* one Sr atom on a free-standing pristine HfS$_2$ monolayer with the octahedral 1T structure, adatom at its binding site: r2SCAN+rVV10 (remark: the spin state depends on the k-mesh) Hirshfeld moment on Sr 0.03 μ_B, net spin moment 2 μ_B